Computed values

At the MEAM (force field) level, MnFe2Ni9 [P-3m1] (+1.5% uniaxial strain along [1-100], other dimensions held) shows an E(ε) − E(0) of 2.294 meV per atom and a σ (uniaxial, tension positive) of 4.267 GPa.